Calculated properties

Fe9PtNi2 (P4/mmm, #123), substitutional Ag impurity at the Fe site (Ag_Fe) (next to 8 Fe), 1 of 18 replaced
functional: optB88-vdW
remark: doubtful: the cells may differ in a second way, such as a distortion that only some of them made, so their differences needn't come from the stated change
cell spin magnetic moment: 42.68 Bohr magnetons

ZrTi4N2 (R-3m, #166)
functional: PBEsol
N(E) within ~0.4 eV of E_F: 0.901 states/eV per atom

TiNiAl5 (P4/mmm, #123)
functional: HSE06
volume per atom: 15.2 Å^3/atom

RaCd2P2 (P-3m1, #164)
functional: PET-MAD-S 1.6 (machine-learned potential)
E_f: -0.62 eV atom⁻¹

GaB4As5 (Imm2, #44), (100) slab, film 3.5 angstroms in thickness
functional: HISS
ionization potential (IP): 6.20 eV

Cu3Sn2Bi (P63/mmc)
functional: SG4
N(E) within ~0.4 eV of E_F: 0.399 states/eV per atom

Sr-åkermanite (Sr2MgSi2O7) (P-421m, #113), substitutional Au impurity at the Mg site (Au_Mg), 1 of 4 replaced
functional: LDA
cell spin magnetic moment: 1 Bohr magnetons
max. atomic spin moment m_s: 0.451 Bohr magnetons

Ta3Zn2N (P4132), (001) surface, 5.2 Å film
functional: r²SCAN
CBM depth below vacuum: 3.86 eV

ScSeS (P-1), (100) surface, 7.4 Å film
functional: r²SCAN
CBM depth below vacuum: 3.90 eV

TiNbMo2 (Fm-3m, #225), neutral Mo vacancy (V_Mo), 32-atom supercell
functional: r²SCAN
N(E) within ~0.4 eV of E_F: 1.155 states/eV per atom

ScIn4GaN6 (P3, #143), substitutional Al impurity at the In site (Al_In) (site 1 of 2), 1 of 12 replaced
functional: PBEsol
ΔE_sub: -2.81 eV

Y3GeTe2 (C2/m, #12)
functional: PBEsol
E_f: -1.35 eV atom⁻¹

NbIrCo4 (F-43m, #216), substitutional Mn impurity at the Co site (Mn_Co), 1 of 16 replaced
functional: r²SCAN
a: 6.682 Å
average bond length at the dopant site (6 nearest neighbors): 2.388 Å
volume change per atom: 0.413 %

Fr2KFeF6 (Fm-3m, #225), substitutional Ag impurity at the K site (Ag_K), 1 of 4 replaced
functional: PBEsol
a: 9.022 Å
average bond length at the dopant site (6 nearest neighbors): 2.519 Å
volume change per atom: -1.997 %

Ta7Ir6 (R-3m, #166)
functional: r2SCAN+SOC
N(E) within ~0.4 eV of E_F: 0.753 states/eV per atom

ScPd7As2 (I4/mmm, #139), (100) slab, film 4.0 angstroms in thickness
functional: r2SCAN+D3(BJ)
remark: doubtful: it includes the strain energy of another functional's geometry
specific surface energy: 1.68 J m⁻²

VIr3In2 (P4/mmm, #123), (101) slab, film 5.6 angstroms in thickness
functional: PBEsol
average nearest-neighbor distance ⟨d_NN⟩: 2.580 Å
z_max − z_min of the slab's atomic positions: 4.815 Å
min. internuclear distance: 2.412 Å

Cr2Ni9Sn (P4/mmm, #123), neutral Sn-on-Ni antisite defect (Sn_Ni) (site 1 of 4), vs. pure elements, 48 atoms/cell
functional: SevenNet-l3i5 (machine-learned potential)
formation enthalpy: 2.11 eV

HfSnSSe3 (P1)
functional: optB88-vdW
calculated maximum gap around the Fermi energy: 0.243 eV
calculated occupied-unoccupied gap: 0.243 eV

Y6AsSe5 (C2/m, #12), (010) slab, film 12.1 angstroms in thickness
functional: HSE06
E_vac − E_F: 2.63 eV

HfNi4Al3 (P4/mmm, #123), substitutional Pb impurity at the Al site (Pb_Al) (site 3 of 3), 1 of 12 replaced
functional: r2SCAN+SOC
N(E) within ~0.4 eV of E_F: 0.502 states/eV per atom

WMnRu2 (Fm-3m), Hf substituting for W, 1 in 8
functional: r²SCAN
remark: doubtful: it includes the strain energy of another functional's geometry
ΔE_sub: -1.51 eV

hexagonal ZnTe (P63mc, #186), substitutional Mg impurity at the Zn site (Mg_Zn), 1 of 18 replaced
functional: LDA
ΔE_sub: -0.66 eV

AlB2-type HfB2
functional: WC
N(E) within ~0.4 eV of E_F: 0.099 states/eV per atom

K3CrO8 (I-42m, #121), neutral Li interstitial (Li_i), 24-atom supercell
functional: r²SCAN
max. displacement of host atoms: 0.704 Å

CaMg3 (P63/mmc, #194)
functional: PET-OMAD-S (machine-learned potential)
volume per atom: 26.0 Å^3/atom

LaCu4Ga (F-43m, #216), substitutional Au impurity at the Cu site (Au_Cu), 1 of 16 replaced
functional: HSE06
ΔE_sub: -0.50 eV

L12 Mn3Sb, (111) slab, film 4.3 angstroms in thickness
functional: PBEsol
E_vac − E_F: 4.50 eV

L10 TaIr
functional: mBEEF
N(E) within ~0.2 eV of E_F: 0.711 states/eV per atom
mean Fermi velocity ⟨v_F⟩: 6.510 10⁵ m/s

Na2NiVF7 (Imma, #74), neutral vanadium-on-Ni antisite defect, 44-atom supercell
functional: r2SCAN+rVV10
remark: not the ground state; doubtful
calculated maximum gap around the Fermi energy: 0.962 eV

YScPt2 (Fm-3m, #225)
functional: PET-OMat-S (machine-learned potential)
v_L (polycrystal): 3.593 km s⁻¹
transverse acoustic velocity v_T in polycrystalline form: 1.236 km s⁻¹
Debye temperature derived from elastic moduli: 154.8 K

TiTa2Ge3Si3 (C2, #5), (001) slab, film 20.0 angstroms in thickness
functional: LDA
remark: doubtful: it includes the strain energy of another functional's geometry
specific surface energy: 2.49 J m⁻²